First-principles data

- SiH2I2 on the Si-terminated RhSi(011) surface (MnP type, axes b < a < c) with a precoverage of 8.2 I per nm², A = 1.58 nm²: RPBE//rev-vdW-DF2 (remark: the same calculation in rev-vdW-DF2 missed its lab check on clean surfaces) energy of adsorption (negative = exothermic) 0.25 eV
- elementary step N2O* → NO* + N* on O-covered Rh(111) with 9.9 preadsorbed O atoms per nm², A = 1.01 nm²: RPBE//rev-vdW-DF2 (remark: the layer rearranges into a higher form than its reference, and a lower one may exist; the barrier may be far too high, as the path may not begin at the reactant's lowest pose; the search may have missed a lower arrangement of the layer; the saddle is mainly another motion than the bond's breaking) E_a,rev (from separately adsorbed products) 0.81 eV
- (2×1)-reconstructed Si(100) surface with each dimer atom capped by a single H, band of the antisymmetric deformation of CH3 bonded to O (4 modes per cell) at the reacting site after the step Si-H* + SiPh(OMe)3 → Si-SiPh(OMe)2* + MeOH, simulation cell of 1.2 nm²: PBEsol (remark: not checked against measurements; the product may have lower forms) out-of-plane IR intensity per cell 3.8 km/mol
- reaction (Cp)* → CHCHCHCHCH* on Co/Si-terminated CoSi2(110): harmonic transition-state theory on RPBE//rev-vdW-DF2 log10 of the forward rate coefficient in s⁻¹ at 200 °C 5.3, log10 of the forward rate coefficient in s⁻¹ at 300 °C 6.8, log10 of the forward rate coefficient in s⁻¹ at 400 °C 7.9, log10 k_b(300 °C) in s⁻¹, backward reaction 5.2
- an extra Br atom in amorphous WN, in one cell, at the most stable site, with nearby atoms W 2.55, W 2.73, N 2.79, N 2.81, W 2.84, N 2.88 Å away, without zero-point energy: PBEsol on rescaled r²SCAN geometries (remark: not checked against measurements; a most stable site has a host atom moved to another place, and a lower one may have been missed; a learned potential made the glass) dissolution energy per atom from gaseous Br2 at the most stable site 0.29 eV
- clean Cu(111), surface Cu atom (bonded to 9 Cu, and to O of the adsorbate; 0.1 Å above the adsorbate-free surface's top heavy atom) beside intact adsorbed Co(CO)3(NO), 1.14 nm⁻² coverage: r²SCAN on r²SCAN+rVV10 geometries Bader atomic charge q(Cu) in the electronic ground state 0.20 e, Bader charge on Cu in the core-hole state, including the charge of the hole 0.69 e
- gas-phase protolysis Ru(Me-amd)2(CO)2 + HI → Ru(Me-amd)I(CO)2 + HMe-amd, HMe-amd: N,N'-dimethylacetamidine, Me-amd: N,N'-dimethylacetamidinate: PBE0-D3(BJ)//ωB97X-D3(BJ) (ωB97X-V for some structures) (remark: the same calculation in ωB97M-V missed its lab check on transition metals' reaction enthalpies) H(products) − H(reactants) at 298 K -13.8 kJ/mol
- rhombohedral lanthanum aluminum oxide [R-3c], complex formed by a substitutional Sr impurity at the La site and a substitutional Mg impurity at the Al site, charge 0, atom: O with 1 O at 1.54 Å, 1 Al at 1.89 Å, 1 Mg at 2.19 Å, 3 La at 2.57 to 3.06 Å and 1 Sr at 2.85 Å, 2.2 Å from the defect: r²SCAN ΔSCF (remark: such values missed their lab check) initial-state contribution to the O 1s core-level shift relative to the perfect crystal 3.20 eV
- reaction Si(CH3)(N(CH3)2)* → SiN(CH3)2* + CH3* on W(110): harmonic transition-state theory on r²SCAN+rVV10//rev-vdW-DF2 (remark: the same calculation in rev-vdW-DF2 missed its lab check on barriers) log10 of the forward rate coefficient in s⁻¹ at 200 °C 1.8, log10 of the forward rate coefficient in s⁻¹ at 300 °C 3.7, log10 of the forward rate coefficient in s⁻¹ at 400 °C 5.0, lg(k_rev/s⁻¹) at 300 °C, site-normalised, unit coverages -0.8
- amorphous In-Ga-Zn oxide (In:Ga:Zn = 1:1:2), Ga atom (neighbours O at 1.82, 1.85 and 1.86 Å; nearest metal Ga at 3.04 Å; 1.89 Å from the defect) with the most spin in its sphere at an O vacancy with one H 2.2 Å away (charge 0; as H on metal; the missing O was bonded to 2 Ga and 1 Zn; the metals nearest to the vacant site are Ga at 1.9 Å, Zn at 2.5 Å, Ga at 2.7 Å, Zn at 3.1 Å and Zn at 3.2 Å): HSE06 on r²SCAN geometries (remark: a learned potential made the glass; this form is never the stable one in HSE06) l = 0 component of the spin population in the atom's PAW augmentation sphere 0.111 electrons, atomic p spin population (PAW sphere) 0.117 electrons, atomic d spin population ρ_d within the PAW radius 0.007 electrons
- the reaction cyclo[C(CH3)(SiH2)CHCHCHCH]* → cyclo[C(CH3)(SiH)CHCHCHCH]* + H* on Sc/Si-terminated ScSi(010) (axes c < a < b): optB88-vdW//rev-vdW-DF2 (remark: the same calculation in rev-vdW-DF2 missed its lab check) barrier height from the adsorbed reactant to the transition state 0.61 eV
- alpha-aluminium oxide, complex formed by a substitutional Ga impurity at the Al site and a substitutional C impurity at the O site, charge -1, spin 1/2, about C1 symmetry, nucleus: O with 4 Al at 1.86 to 1.94 Å, 2.87 Å from the atom with the most spin: HSE06 PAW-sphere p spin population of the atom 0.010 electrons